[rev-vdW-DF2] single Ti adatom on 3%-biaxially-tensile-strained monolayer WS2 (remark: the same calculation in r2SCAN+rVV10 missed its lab check on barriers; a closer site of lower spin may have been missed): hopping diffusion barrier in the easiest direction = 0.541 eV
[r²SCAN] monoclinic ZrO2 (P21/c), Nb on Zr's site next to Si on Zr's site, in its lowest form at each charge (remark: the supercell may bias an open shell's anisotropy; not checked against measurements): lowest principal value of the elastic dipole (positive if it expands the crystal) (charge -1, Fermi level at the valence band top) = -15.9 eV, middle principal value of the elastic dipole (positive if it expands the crystal) (charge -1, Fermi level at the valence band top) = 4.4 eV, highest principal value of the elastic dipole (positive if it expands the crystal) (charge -1, Fermi level at the valence band top) = 9.0 eV
[r²SCAN] Cu at the Σ19 (331)[1-10] symmetric tilt grain boundary in fcc Al, one solute atom per 0.87 nm² (remark: only its sign was checked against measurements): Rice-Wang change in the work of separation per solute atom (negative if embrittling) (solute left where the cleavage finds it) = 0.56 eV, change in the work of separation per area (solute left where the cleavage finds it) = 0.10 J/m²
[HSE06-D3(BJ) on r2SCAN+rVV10 geometries] one Se atom on free-standing monolayer h-BN with a 21.8° tilt boundary of pentagons and heptagons, with B-B bonds, the relaxed defect's two sides differ, and one is called the upper (remark: r2SCAN+rVV10 missed the one such barrier measured; bonds of the sheet break open; the atom probably desorbs more easily than it passes; partly strain, at r2SCAN+rVV10's lattice constant): barrier to pass through the sheet from where it lands (from above) = 5.64 eV, barrier to pass through the sheet from where it lands (from below) = 4.84 eV
[r2SCAN with HSE06 band edges + a hydrogenic model with r2SCAN's band mass] ordered inverse spinel dizinc stannate (P4122, No. 91), substitutional P on the Sn site, best-case growth conditions for incorporation, μ_P = -1.92 eV and μ_Sn = 0 eV with the elemental standard states as zero (remark: not checked against measurements): formation energy with Fermi level at valence band top (charge 0) = 2.68 eV
[r²SCAN] SiGe (F-43m) with Tl on 1.56% of the Si sites (3.7×10²⁰ cm⁻³), ordered alloy, periodic array of neutral dopants, at the undoped r2SCAN lattice, no spin-orbit coupling (remark: the same calculation in HSE06 missed its lab check): optical effective mass (undoped host with as many holes in rigid bands) = 0.298 m_e, unscreened plasma energy (undoped host with as many holes in rigid bands) = 1.30 eV
[r²SCAN] rhombohedral lanthanum aluminium oxide (R-3c, No. 167), migration of the Ge interstitial, path: the lowest for long-range travel, charge 0 (remark: rough, as the host's stress is far from linear; depends on the cell's size; a rival form or path lies close; not checked against measurements): migration barrier at a hydrostatic volume change of -1.5% = 2.162 eV, migration barrier at a hydrostatic volume change of +1.5% = 1.638 eV, migration barrier at +2% biaxial strain in the (001) plane = 1.170 eV
[HSE06 on r2SCAN geometries] amorphous ternary oxide containing indium and zinc in a mole ratio of 2 to 1, In atom (bonded to 5 O at 2.04 to 2.29 Å), defect-free, melt-quenched sample 8 (remark: such values missed their lab check, which had only other elements; a learned potential made the glass): quadrupole coupling C_Q of ¹¹⁵In = -324 MHz
[HSE06 on r2SCAN geometries] amorphous ternary oxide containing indium and gallium in a mole ratio of 1 to 2, In atom (bonded to 7 O; to 6 O without the defect; 2.62 Å from the defect) at interstitial H (charge -1; as a hydroxyl; nearest metals Ga at 2.4 Å, In at 2.6 Å, Ga at 2.7 Å, Ga at 2.8 Å and Ga at 3.1 Å) (remark: such values missed their lab check, which had only other elements; a learned potential made the glass; metals trap two of the electrons, and in HSE06 such forms are almost never as stable as charge +1; includes a lasting rearrangement of the glass): quadrupole coupling C_Q of ¹¹⁵In = -125 MHz
[r²SCAN] amorphous multicomponent oxide with In, Ga and Zn cations in a mole ratio of 2:1:2, Zn atom (bonded to 4 O at 1.90 to 2.05 Å), defect-free, melt-quenched sample 7 (remark: such values missed their lab check; a learned potential made the glass; the sign means little, as η is near 1): quadrupole coupling C_Q of ⁶⁷Zn = -19.3 MHz, field-gradient asymmetry η = 0.94
[BEEF-vdW on rescaled rev-vdW-DF2 geometries] N migration (inward) at ZrSi2(021) (Si termination), axes c < a < b, the most weakly bound atom of an adsorbed layer of 4.9 N atoms/nm² (3 per cell), with the others left on the surface, from its most stable site up to 2.58 Å deep to that 2.58 to 5.16 Å deep (remark: not checked against measurements; a lower route may have been missed): overall barrier (without zero-point energy) = 2.37 eV
[LAK on r2SCAN geometries] amorphous In-Zn oxide (In:Zn = 1:1), Zn atom (bonded to 4 O; 3.94 Å from the defect) at an O vacancy holding one H (charge +1; as H on metal; the missing O was bonded to 1 In and 3 Zn; nearest metals In at 1.8 Å, Zn at 2.1 Å, Zn at 2.3 Å, Zn at 3.1 Å and Zn at 3.3 Å) (remark: such values missed their lab check; a learned potential made the glass; includes a lasting rearrangement of the glass; the sign means little, as η is near 1): quadrupole coupling C_Q of ⁶⁷Zn = 17.5 MHz